Calculated properties

Within DFT-HSE06, a (11-20) thin film of SrCuAs (~8 Å thick, indexed on the ordered crystal's axes, outermost As replaced by P) is found to have a theoretical direct band gap of 0.946 eV. The (010) surface of GaAl2AsSb2 (space group Cm) (8.5 Å thick film) was studied in N12, where its theoretical direct band gap equals 0.812 eV. The (010) surface of Si5CGe4 (space group Cm) (3.7 Å thick film) was studied in N12-SX, where its theoretical direct band gap equals 1.576 eV. Within HSE06@PBE, Janus SnSSe (space group P3m1) is found to have a theoretical direct band gap of 2.138 eV. The (11-20) surface of ZnGa4As4S (space group R3m) (7.9 Å film) was studied in r2SCAN+D3(BJ)-ATM, where its theoretical direct band gap equals 1.791 eV. Within optB88-vdW, the (110) surface of Sr2PtH6 (space group Cmce) (5.1 Å thick film) is found to have a theoretical direct band gap of 2.662 eV. The (010) surface of Cd2HgSeTe2 (space group Cmc21) (7.8 Å thick film) was studied in DFT-HSE06, where its theoretical direct band gap equals 1.864 eV. The (010) surface of ordered Cd0.75Zn0.25S0.75Te0.25 (space group Cm) (4.1 Å thick film) was studied in DFT (LDA), where its theoretical direct band gap equals 2.622 eV.